Calculated properties

Hf2ZrTiN4 (space group Pmm2) was studied in optB88-vdW (remark: doubtful: it includes the strain energy of another functional's geometry), where its formation energy per atom equals -2.0 eV/atom.

SrMgSi (space group Pnma) was studied in LDA, where its formation energy per atom equals -0.5 eV/atom.

Ta$_2$NbMo$_3$ (space group P4/mmm) was studied in PBEsol, where its formation energy per atom equals -0.2 eV/atom.

3R β-CuCNS (space group R3m) was studied in r2SCAN, where its formation energy per atom equals 0.1 eV/atom.

TiMo$_2$Mn (space group F-43m) was studied in MACE-MPA-0 (machine-learned potential), where its formation energy per atom equals -0.1 eV/atom.

GdSnO (space group C2/m) was studied in HSE06, where its formation energy per atom equals -2.1 eV/atom.

Within PET-MAD-S 1.6 (machine-learned potential), ordered LiInSe$_{1.5}$Te$_{0.5}$ (space group C2) is found to have a formation energy per atom of -1.0 eV/atom.

Within LDA, tin dioxide (SnO$_2$) (space group Pbca) (remark: doubtful: it includes the strain energy of another functional's geometry) is found to have a formation energy per atom of -2.0 eV/atom. Measurements on SnO2 (P42/mnm) find a formation enthalpy of -577.6 kJ/mol (298 K).

Within PBEsol, BeMg$_3$TeS$_3$ (space group R3m) is found to have a formation energy per atom of -1.1 eV/atom.

Y$_4$Au$_3$Cd (space group P4/mmm) was studied in AM05, where its formation energy per atom equals -0.7 eV/atom.

YRhTe (space group F-43m) was studied in PET-MAD-S 1.6 (machine-learned potential), where its formation energy per atom equals -1.2 eV/atom.

Within RPA@r²SCAN, YSbO$_4$ (space group Cmmm) is found to have a formation energy per atom of -2.6 eV/atom.

Within r2SCAN, Sn$_3$ZnSeTe$_3$ (space group Amm2) is found to have a formation energy per atom of -0.3 eV/atom.

ordered Cd$_{0.25}$Zn$_{0.75}$Se$_{0.75}$Te$_{0.25}$ (space group R3m) was studied in PET-OMat-S (machine-learned potential), where its formation energy per atom equals -0.6 eV/atom.

Within vdW-DF-cx, Hf2NbIn (space group P4/mmm) is found to have a formation energy per atom of -0.2 eV/atom.

Within PBEsol, Cu2In4SbPTe4 (space group C222) is found to have a formation energy per atom of -0.2 eV/atom.

hexagonal lanthana (space group P-3m1) was studied in HSE06 (remark: doubtful: it includes the strain energy of another functional's geometry), where its formation energy per atom equals -3.6 eV/atom. Measurements on it find a formation enthalpy of -435 kcal/mol (298 K).

Within rev-vdW-DF2, Ta$_2$Hf$_5$ (space group I4/mmm) (remark: doubtful: it includes the strain energy of another functional's geometry) is found to have a formation energy per atom of 0.1 eV/atom.

ordered Ge$_{0.375}$Si$_{0.625}$ (space group P-43m) was studied in HSE06 (remark: doubtful: it includes the strain energy of another functional's geometry), where its formation energy per atom equals 0.0 eV/atom.

CrVO4-type aluminium phosphate was studied in PBEsol, where its formation energy per atom equals -2.7 eV/atom. Experimentally, AlPO4 (phase not stated) has a formation enthalpy of -1733.8 kJ/mol, or -2.9949 eV/atom (single crystal, 298 K).

LaY$_5$Al$_4$ (space group P4/mmm) was studied in PET-OMat-S (machine-learned potential), where its formation energy per atom equals -0.3 eV/atom.

Within PBEsol, CdMg$_2$STe$_2$ (space group C222) is found to have a formation energy per atom of -0.7 eV/atom.

AgNiP (space group P-6m2) was studied in LDA, where its formation energy per atom equals -0.1 eV/atom.

PtAu$_3$ (space group P4/mmm) was studied in HSE06, where its formation energy per atom equals 0.0 eV/atom.

Within optPBE-vdW, TaNbRh$_2$In (space group Cmcm) is found to have a formation energy per atom of -0.4 eV/atom.

Within MS-PBEl, Ca$_3$SnPb$_2$Se$_6$ (space group C2/m) is found to have a formation energy per atom of -1.3 eV/atom.

HfTaNbC$_3$ (space group P4mm) was studied in HSE06, where its formation energy per atom equals -0.8 eV/atom.

Within PBEsol, Cd$_3$S$_2$Se (space group Pmn2$_1$) is found to have a formation energy per atom of -0.6 eV/atom.

Within PBEsol, K3ClI2 (space group P-3m1) is found to have a formation energy per atom of -1.7 eV/atom.

Within PET-OMat-S (machine-learned potential), IrAl$_5$ (space group Pmmm) is found to have a formation energy per atom of -0.3 eV/atom.

lutetium niobate (LuNbO$_4$) (space group P4/nbm) was studied in PBEsol, where its formation energy per atom equals -3.2 eV/atom.

ScAsS (space group P4/nmm) was studied in HSE06, where its formation energy per atom equals -1.5 eV/atom.